Formula	Symmetry	Theory	Largest atomic moment [μB]	Magnetisation [T]	Lead of parallel spins over the best other order [meV per magnetic atom]
Mg2Mn3Si5N10	Cm	r²SCAN	3.72	0.00	-266